low-density a-InGaZnO4 (ρ = 5.24 g/cm³), O atom (bonded to 2 In and 2 Zn at 1.90 to 2.23 Å), pristine structure from quench run 5; DFT (r2SCAN) (remark: such values missed their lab check; a learned potential made the glass); quadrupole coupling C_Q of ¹⁷O 4.25 MHz; field-gradient asymmetry η 0.21